Calculated properties

formula, case, method, remark, binding-energy separation between the Si 2p core level and the VBM of Si (calibrated with one measured line) [eV]
Si(001)-supported HfO2/SiO2 containing La dopants, mean line of the regular Si atoms inside the amorphous SiO2 on the channel's lower face in a stack, PBEsol ΔSCF on HSE06 geometries, one small model of the interface; includes this model's interface dipole, 102.96